Simulation summary

With ωB97M-V//ωB97X-D3(BJ), we obtain for gaseous P4 (name: tetraphosphorus) a P(3p) character of the hole left by vertical ionisation of 97 % and an rms radius of the hole orbital for vertical ionization of 1.8 angstrom. Calculations on gaseous HfCl4(PMe3) (name: tetrachloro(trimethylphosphine)hafnium) with ωB97M-V//ωB97X-D3(BJ) yield a P(3p) character of the hole left by vertical ionisation of 40 %, a Cl(3p) character of the hole left by vertical ionisation of 32 %, a C(2p) character of the hole left by vertical ionisation of 8 %, a P(3s) character of the hole left by vertical ionisation of 6 %, a H(1s) character of the hole left by vertical ionisation of 6 % and a Hf(5d) character of the hole left by vertical ionisation of 4 %. Calculations on gaseous GaF3(PMe3) (name: trifluoro(trimethylphosphine)gallium) with ωB97M-V//ωB97X-D3(BJ) yield a P(3p) character of the hole left by vertical ionisation of 41 %, a F(2p) character of the hole left by vertical ionisation of 28 %, a C(2p) character of the hole left by vertical ionisation of 10 %, a H(1s) character of the hole left by vertical ionisation of 8 %, a P(3s) character of the hole left by vertical ionisation of 4 % and an rms radius of the hole orbital for vertical ionization of 2.1 angstrom.